DFT results

According to HSE06, Zr on Hf's site next to a vacancy of O in monoclinic HfO2 in P21/c (charge -1, spin 1/2, on the O site with 4 Hf at a mean 2.20 Å, about C1 symmetry, nucleus: Hf with 6 O at 2.05 to 2.25 Å, 3.36 Å from the atom with the most spin) (remark: hardly checked against measurements for such a metal; the orbital term is left out, and may be large; the isotropic part lacks core polarization) has a principal ¹⁷⁷Hf hyperfine value (smallest in size) of 33.6 MHz, a principal ¹⁷⁷Hf hyperfine value (middle in size) of 36.1 MHz and a principal ¹⁷⁷Hf hyperfine value (largest in size) of 47.3 MHz.